Simulation summary

Ga₅Al₂As₆Sb (space group R3m), neutral gallium vacancy (V_Ga) (site 4 of 5), 42 atoms per supercell, pure elements as reference
functional: GGA-PBEsol
remark: doubtful: it relaxed to a cell whose proportions differ from the given one's by over 8%
ΔEf: 2.98 eV

Ga8Se3S5 (space group P1)
functional: PBE0
calculated largest energy gap near the Fermi level: 2.820 eV
calculated gap between the highest occupied and lowest unoccupied levels: 2.820 eV